First-principles data

Within HSE06, a Si dangling bond (two C, one N back bonds) with the Si exchanged for Sb, near the nitrided SiO2–4H-SiC(11-20) interface (distance 0.7 Å from interface 2 into 4H-SiC) (remark: one site in one model; this method missed its lab check) is found to have an isotropic 121Sb hyperfine parameter at the most spin-polarized atom in charge state -1 of -173.4 MHz.